Calculated properties

SnSi₅ in C2/m was studied in DFT (LDA), where its smallest first-neighbour distance of silicon equals 2.294 angstrom and its maximum distance from Si to its first-shell neighbors equals 2.571 angstrom. Within DFT-r2SCAN, VRh₂Sn in I4/mmm is found to have an electronic density of states near the Fermi level (within about 0.2 eV) of 0.689 states/eV per atom, an average vF of 3.126 10⁵ m/s, a DOS spin polarization near EF of 59.41 % and a maximum local spin moment of 1.711 μB. Within HSE06@PBE, NaLiTa₂Se₆ in R3 is found to have a computed smallest direct gap of 1.413 eV. Ga₂BiBr in P-6m2 was studied in rev-vdW-DF2, where its ρ equals 5.696 g/cm3, its mean distance to the closest neighbouring atom equals 2.716 angstrom, its cell length a equals 3.786 angstrom, its cell parameter along the c axis equals 20.11 angstrom and its average Br-site bond length (3 nearest neighbors) equals 2.785 angstrom. Within PBE+U, CaMn4O7 in C2/c is found to have a magnetic moment of 1.33 Bohr magnetons per atom. Within AM05, MgTi2O5 in Cmc21 is found to have an E − E(Cmcm) of 25.53 meV per atom. InGaP₂ in Pmc2₁ was studied in DFT-PBE, where its ρ equals 4.351 g/cm3, its mean distance to the closest neighbouring atom equals 2.433 angstrom, its cell length a equals 4.032 angstrom, its cell length b equals 7.018 angstrom, its cell parameter along the c axis equals 6.649 angstrom and its average P-site bond length (4 nearest neighbors) equals 2.483 angstrom. TiSiO4 in P2 (-1% biaxial strain in the (001) plane) was studied in DFT-r2SCAN, where its computed Eg equals 4.48 eV.